Calculated properties

Calculations on the reaction GeCl4 → GeCl3* + Cl* on H-terminated Si₀.₅Ge₀.₅(100)-(2×1) (one H per dimer atom) (1.22 nm² slab cell, gas phase at 10 Pa) with transition-state theory on optB88-vdW//r2SCAN+rVV10 (remark: r2SCAN+rVV10 missed its lab check on sticking probabilities; one random arrangement of the alloy; other bonds change too; with estimated vibrations) yield a log10 of the first-order rate constant for reaction of the adsorbed species, in s⁻¹, at 250 °C of -0.9.

Calculations on the reaction MoO2Cl2 → MoO2Cl* + Cl* at a full inhibitor layer of (dimethylamino)dimethyl(octyl)silane (bound by SiMe2(nOct)(NMe2) → SiC12H28N* + ½ H2; 2.6 per nm²) on pristine Mo(110) (1.54 nm² slab cell, gas phase at 10 Pa) with transition-state theory on rev-vdW-DF2//r2SCAN+rVV10 (remark: not checked against measurements; from a constrained structure, not a true saddle; the adsorbed precursor is ionized, so this holds only at about one per cell; the inhibitors move aside, over an unknown barrier; the top may be a constrained point on the way into the layer; with estimated vibrations) yield a log10 of the first-order rate constant for reaction of the adsorbed species, in s⁻¹, at 400 °C of -1.0.

Calculations on the reaction Ru(dmbd)(CO)2* + H2 → Ru(dmbd)(CO)(H2)* + CO on Si(100)-(2×1), with one H on each dimer atom, carrying the product of Ru(dmbd)(CO)3 → Ru(dmbd)(CO)2* + CO (1.18 nm² slab cell, gas phase at 10 Pa) with transition-state theory on optB88-vdW//r2SCAN+rVV10 (remark: not checked against measurements; other bonds change too) yield a log10 of the first-order rate constant for reaction of the adsorbed species, in s⁻¹, at 250 °C of -5.6.

Calculations on the reaction O-[C3H9Si]* + Y(MeCp)3 → O-Y(MeCp)2* + [C3H9Si]MeCp (Y(MeCp)3 = tris(methylcyclopentadienyl)yttrium) at a full inhibitor layer of (dimethylamino)trimethylsilane (bound by SiMe3(NMe2) + H* → SiC3H9* + C2H7N; 2.8 per nm²), less one molecule per cell, on non-crystalline SiO₂ with 4.1 surface OH groups per square nanometer (1.45 nm² slab cell, gas phase at 10 Pa) with transition-state theory on ωB97M-V//r2SCAN+rVV10 (remark: not checked against measurements; a higher saddle may lie on the way; from a constrained structure, not a true saddle; one patch of a glass that a learned potential made; the slab has a lower form; with estimated vibrations) yield a log10 of the first-order rate constant for reaction of the adsorbed species, in s⁻¹, at 250 °C of -21.9.

With transition-state theory on rev-vdW-DF2//r2SCAN+rVV10, we obtain for the reaction [C8H17S]* + Ru(tmm)(CO)3 → [C8H17S]Ru(tmm)(CO)2* + CO (Ru(tmm)(CO)3 = tricarbonyl(trimethylenemethane)ruthenium) at a full inhibitor layer of 1-octanethiol (bound by OctSH → C8H17S* + ½ H2; 6.1 per nm²), less one molecule per cell, on bare Cu(111) (1.48 nm² cell, gas at 10 Pa) (remark: not checked against measurements; a structure isn't fully relaxed; from a constrained structure, not a true saddle; other bonds change too; with estimated vibrations) a log10 of the first-order rate constant for reaction of the adsorbed species, in s⁻¹, at 250 °C of -20.2 and a log10 of the reaction probability per surface collision at 250 °C of -34.0.

With transition-state theory on optB88-vdW//r2SCAN+rVV10, we obtain for the reaction Mo(NtBu)2(NMe2)* + H2 → MoH(NtBu)(NHtBu)(NMe2)* (with further changes of bonds) on amorphous TiO2 with 4.1 OH per nm², carrying the product of O-H* + Mo(NtBu)2(NMe2)2 → O-Mo(NtBu)2(NMe2)* + HNMe2 (1.46 nm² cell, gas at 10 Pa) (remark: not checked against measurements; one patch of a glass that a learned potential made; other bonds change too; the precursor's own reaction is doubtful; with estimated vibrations) a log10 of the first-order rate constant for reaction of the adsorbed species, in s⁻¹, at 250 °C of 5.4.

Calculations on the reaction HfCl4 → HfCl3* + Cl* at a full inhibitor layer of butanethiol (bound by BuSH → C4H9S* + ½ H2; 5.3 per nm²) on W(110), with half a layer of O in threefold hollows (2×1) (1.70 nm² cell, gas at 10 Pa) with transition-state theory on optB88-vdW//r2SCAN+rVV10 (remark: not checked against measurements; from a constrained structure, not a true saddle; with estimated vibrations) yield a log10 of the first-order rate constant for reaction of the adsorbed species, in s⁻¹, at 250 °C of -34.8.

Calculations on the reaction O-H* + Hf(NMe2)4 → O-Hf(NMe2)3* + HNMe2 (Hf(NMe2)4 = tetrakis(dimethylamido)hafnium) at a full inhibitor layer of imidazole (bound by imidazole + OH* → C3H3N2* + H2O; 3.3 per nm²), less one molecule per cell, on non-crystalline HfO₂ with 6.7 surface OH groups per square nanometer (1.19 nm² slab cell, gas phase at 10 Pa) with transition-state theory on HSE06-D3(BJ)//r2SCAN+rVV10 (remark: not checked against measurements; from a constrained structure, not a true saddle; one patch of a glass that a learned potential made; with estimated vibrations) yield a log10 of the first-order rate constant for reaction of the adsorbed species, in s⁻¹, at 250 °C of 7.8.

Calculations on the reaction Ru(dmpd)* + H2 → RuH(dmpd)* + H* (with that H on an atom that held the fragment) on β-Si3N4(0001) with 6.0 OH and 6.0 NH per nm², carrying the product of O-H* + Ru(dmpd)2 → O-Ru(dmpd)* + Hdmpd (1.50 nm² slab cell, gas phase at 10 Pa) with transition-state theory on optB88-vdW//r2SCAN+rVV10 (remark: not checked against measurements; the precursor's own reaction is doubtful; the slab has a lower form) yield a log10 of the first-order rate constant for reaction of the adsorbed species, in s⁻¹, at 250 °C of 7.3.

Calculations on the reaction F* + Hf(MeCp)2Me(OMe) → Me* + Hf(MeCp)2F(OMe) (Hf(MeCp)2Me(OMe) = methoxo(methyl)bis(methylcyclopentadienyl)hafnium) on F-terminated amorphous Al₂O₃ (7.2 F nm⁻²) (2.22 nm² slab cell, gas phase at 10 Pa) with transition-state theory on ωB97M-V//r2SCAN+rVV10 (remark: r2SCAN+rVV10 missed its lab check on sticking probabilities; a lower path may exist; an unconfirmed saddle; one patch of a glass that a learned potential made; the slab has a lower form; with estimated vibrations) yield a log10 of the first-order rate constant for reaction of the adsorbed species, in s⁻¹, at 250 °C of -4.0.

With transition-state theory on HSE06-D3(BJ)//r2SCAN+rVV10, we obtain for the reaction N-H* + Ru(PhEt)(Et-chd) → N-Ru(PhEt)(Et-chd·H)* (Ru(PhEt)(Et-chd) = (1-ethyl-1,4-cyclohexadiene)(ethylbenzene)ruthenium) on amorphous Si₂N₂O (1.7 NH₂/nm², 3.4 OH/nm², 3.4 NH/nm²) (1.18 nm² slab cell, gas phase at 10 Pa) (remark: r2SCAN+rVV10 missed its lab check on sticking probabilities; a lower path may exist; its edge-sharing tetrahedra may be unusually reactive; one patch of a glass that a learned potential made; the slab has a lower form; with estimated vibrations) a log10 of the first-order rate constant for reaction of the adsorbed species, in s⁻¹, at 250 °C of -5.6.

With transition-state theory on optB88-vdW//r2SCAN+rVV10, we obtain for the reaction Hf(NMe2)4 → Hf(NMe2)3* + NMe2* (Hf(NMe2)4 = tetrakis(dimethylamido)hafnium) at a full inhibitor layer of butylphosphonic acid (bound by BuPO3H2 → PC4H10O3* + ½ H2; 5.4 per nm²), less one molecule per cell, on bare Co(0001) (1.47 nm² cell, gas at 10 Pa) (remark: not checked against measurements; a structure isn't fully relaxed; from a constrained structure, not a true saddle; the inhibitors move aside, over an unknown barrier; with estimated vibrations) a log10 of the first-order rate constant for reaction of the adsorbed species, in s⁻¹, at 250 °C of -42.9.

Calculations on the reaction N-H* + MoOCl4 → N-MoCl4(OH)* on TiN(111) with NH adsorbed at full coverage in the would-be N positions of the next layer (0.93 nm² slab cell, gas phase at 10 Pa) with transition-state theory on optB88-vdW//r2SCAN+rVV10 (remark: r2SCAN+rVV10 missed its lab check on sticking probabilities; crowded by its periodic images; the adsorbed molecule is an ion) yield a log10 of the first-order rate constant for reaction of the adsorbed species, in s⁻¹, at 250 °C of -0.5.

With transition-state theory on rev-vdW-DF2//r2SCAN+rVV10, we obtain for the reaction Hf(MeCp)2Me2 → HfC13H17* + CH3* (Hf(MeCp)2Me2 = dimethylbis(methylcyclopentadienyl)hafnium) on OH-terminated a-MoO₃ (4.1 OH/nm²) as a model for molybdenum native oxide (1.46 nm² slab cell, gas phase at 10 Pa) (remark: this method missed its lab check on sticking probabilities; a higher saddle may lie on the way; a spin crossing wasn't calculated; its electronic state is in doubt; one patch of a glass that a learned potential made; the path was followed in a higher electronic state; with estimated vibrations) a log10 of the first-order rate constant for reaction of the adsorbed species, in s⁻¹, at 250 °C of 4.1.

With transition-state theory on rev-vdW-DF2//r2SCAN+rVV10, we obtain for the reaction Hf(NMe2)4 → C8H23HfN4* + H* (by C-H scission; Hf(NMe2)4 = tetrakis(dimethylamido)hafnium) at a full inhibitor layer of aniline (bound by aniline → C6H6N* + ½ H2; 3.4 per nm²) on W-terminated WC(0001), bare (0.88 nm² slab cell, gas phase at 10 Pa) (remark: not checked against measurements; crowded by its periodic images; from a constrained structure, not a true saddle; the layer has a lower form; with estimated vibrations) a log10 of the first-order rate constant for reaction of the adsorbed species, in s⁻¹, at 250 °C of -11.0.

Calculations on the reaction C4H12NSi* + H2 → C4H13NSi + H* at a full inhibitor layer of bis(dimethylamino)dimethylsilane (bound by SiMe2(NMe2)2 + H* → SiC4H12N* + C2H7N; 2.8 per nm²) on OH-covered wurtzite CoO(0001) (5.7 bridging OH/nm²) as a model for the native oxide on Co (1.40 nm² slab cell, gas phase at 10 Pa) with transition-state theory on HSE06-D3(BJ)//r2SCAN+rVV10 (remark: r2SCAN+rVV10 missed its lab check on layers' densities and losses; a higher saddle may lie on the way; with estimated vibrations) yield a log10 of the first-order rate constant for reaction of the adsorbed species, in s⁻¹, at 250 °C of -11.7.